* NH3 adsorbed on bare Ta(110), coverage 0.81 per nm², intact: vdW-DF2 shortest N(adsorbate)-Ta(surface) bond length 2.39 Å
* MeNH2 adsorbed on bare cubic TaN(100), distorted, coverage 0.65 per nm², intact: rev-vdW-DF2 (remark: the thin slab distorts; the surface is metastable, as it has a lower form) shortest N(adsorbate)-Ta(surface) bond length 2.29 Å